Calculated properties

With GGA-PBEsol, we obtain for a (11-20) film of LaAg2Zn (about 11 Å thick (on the ordered crystal's own axes), with Li for the outermost Ag) a density of states within about 0.2 eV of the Fermi level of 0.951 states/eV per atom.
Calculations on a (110)-oriented surface of Cr5W (C2/m) (11.0 Å slab) with HSE yield a density of states within about 0.2 eV of the Fermi level of 0.526 states/eV per atom.
Calculations on Cu2EuSi2 (I4/mmm) with OFR2 yield a density of states within about 0.2 eV of the Fermi level of 1.216 states/eV per atom, a spin polarisation near the Fermi level of 74.50 % and a largest spin moment on one atom of 6.214 μB.
With r²SCAN, we obtain for a (101)-oriented surface of In4PdY5 (P4/mmm) (6.9 Å slab) a density of states within about 0.2 eV of the Fermi level of 0.769 states/eV per atom.
With GGA-PBEsol, we obtain for a (100)-oriented surface of Fe7Mn (I4/mmm) (5.9 Å slab) (remark: doubtful) a density of states within about 0.2 eV of the Fermi level of 1.125 states/eV per atom, a spin polarisation near the Fermi level of -11.72 % and a largest spin moment on one atom of 2.936 μB.
With HSE, we obtain for a (110)-oriented surface of AgPdSc2 (Fm-3m) (7.0 Å slab) a density of states within about 0.2 eV of the Fermi level of 0.608 states/eV per atom.
Calculations on a (110)-oriented surface of IrGe2 (Fm-3m) (4.2 Å slab) with GGA-PBEsol yield a density of states within about 0.2 eV of the Fermi level of 0.485 states/eV per atom.
Calculations on a (11-20)-oriented surface of Au2NiSb6 (P-31m) (13.6 Å slab) with r²SCAN yield a density of states within about 0.2 eV of the Fermi level of 0.452 states/eV per atom.
Calculations on a (10-11)-oriented surface of Au (gold) (12.1 Å slab) with rev-vdW-DF2 yield a density of states within about 0.2 eV of the Fermi level of 0.301 states/eV per atom.
With rMS-RPBEl, we obtain for CaCu4Zn4 (I4/m) a density of states within about 0.2 eV of the Fermi level of 0.356 states/eV per atom.
Calculations on a (001)-oriented surface of NiPdCo3 (Cmcm) (4.0 Å slab) with r²SCAN yield a density of states within about 0.2 eV of the Fermi level of 0.715 states/eV per atom, a spin polarisation near the Fermi level of -60.53 % and a largest spin moment on one atom of 2.129 μB.
With HSE, we obtain for Pd2NpSi2 (I4/mmm) (remark: not the ground state) a density of states within about 0.2 eV of the Fermi level of 0.515 states/eV per atom, a spin polarisation near the Fermi level of -10.16 % and a largest spin moment on one atom of 3.700 μB.
Calculations on a (110)-oriented surface of In4Pd5Hf (P4/mmm) (7.0 Å slab) with HISS (remark: doubtful) yield a density of states within about 0.2 eV of the Fermi level of 0.434 states/eV per atom.
Calculations on a sheet of HfSnS2Te2 (P2/m) (1 layer) with LDA+SOC yield a density of states within about 0.2 eV of the Fermi level of 0.175 states/eV per atom.
Calculations on a slab cut parallel to the (100) plane of InSrP (ca. 7 Å thick, in the ordered crystal's own setting, outermost Sr sites occupied by Ba) with WC (remark: doubtful) yield a density of states within about 0.2 eV of the Fermi level of 0.403 states/eV per atom.
With GGA-PBEsol, we obtain for a (001)-oriented surface of W2Ti (I4/mmm) (19.0 Å slab) a density of states within about 0.2 eV of the Fermi level of 1.135 states/eV per atom.
With GGA-PBEsol, we obtain for Ba2As (Fm-3m) a density of states within about 0.2 eV of the Fermi level of 0.818 states/eV per atom and a mean Fermi velocity of 3.437 10⁵ m/s.
Calculations on the (11-20) surface of Hf2ZrC2N (P3m1) (8.1 Å film) with r²SCAN yield a density of states within about 0.2 eV of the Fermi level of 0.221 states/eV per atom.
Calculations on a sheet of WReS4 (Cm) (2 layers) with r²SCAN yield a density of states within about 0.2 eV of the Fermi level of 0.467 states/eV per atom.
With HSE, we obtain for Bi4Ti (P4/mcc) (remark: doubtful) a density of states within about 0.2 eV of the Fermi level of 0.462 states/eV per atom.
Calculations on Al3Pd2RhHf3 (P-62m) with r2SCAN+D3(BJ)-ATM yield a density of states within about 0.2 eV of the Fermi level of 0.510 states/eV per atom.
With DFT-LDA, we obtain for a (100)-oriented surface of ZnAu2MgBa (I-4m2) (8.7 Å slab) (remark: doubtful) a density of states within about 0.2 eV of the Fermi level of 0.535 states/eV per atom.
With r²SCAN, we obtain for a (100)-oriented surface of Ta2HfGe2 (P4/mbm) (13.9 Å slab) a density of states within about 0.2 eV of the Fermi level of 0.528 states/eV per atom.
With r2SCAN+rVV10, we obtain for AlCuCo (P2_1/m) a density of states within about 0.2 eV of the Fermi level of 0.448 states/eV per atom, a spin polarisation near the Fermi level of -45.10 % and a largest spin moment on one atom of 1.778 μB.